DFT results

HSE06 hybrid DFT run on Fe3CrSb2(PO4)6 in R3 finished: calculated bandgap = 3.5 eV
HSE06 hybrid DFT run on Y2MgF8 in C2/m finished: calculated bandgap = 9.6 eV
HSE06 hybrid DFT run on potassium lead iodide K2PbI4 in Cmmm finished: calculated bandgap = 3.7 eV
HSE06 hybrid DFT run on K2Np(BO3)2 in R-3m finished: calculated bandgap = 3.7 eV
HSE06 hybrid DFT run on potassium barium cerium fluoride K2BaCeF8 in I-4m2 finished: calculated bandgap = 4.8 eV
HSE06 hybrid DFT run on thallium cadmium molybdenum fluoride Tl2CdMoF6 in Fm-3m finished: calculated bandgap = 0.0 eV
HSE06 hybrid DFT run on potassium silver manganese bromide K2AgMnBr6 in C2/m finished: calculated bandgap = 0.0 eV
HSE06 hybrid DFT run on TlInAl2Cl8 in R-3 finished: calculated bandgap = 5.1 eV